{"compound": "SnZnAgCuS4", "space_group": "P21, monoclinic", "method": "r²SCAN-L", "remark": "doubtful: it includes the strain energy of another functional's geometry", "energy of mixing from Cu2ZnSnS4 and Ag2ZnSnS4 in the Pmc21 structure [meV/atom]": 2.689}
{"compound": "ordered Cd0.5Hg1.5GeTe4", "space_group": "C2, monoclinic", "method": "HSE06", "mean electron mass [electron masses]": 0.12}